Computed values

Within PBEsol, interstitially dissolved C at the 53° asymmetric (12 -10 -2 3)/(-4 -6 10 13) grain boundary of hcp Ru (site at rank 2 of 123 in descending stability according to a machine-learned interatomic potential, solute atoms per area 0.77 nm⁻²) (remark: not checked against measurements) is found to have an energy of segregation from the most favorable bulk Ru site (negative for exothermic segregation) of -1.54 eV.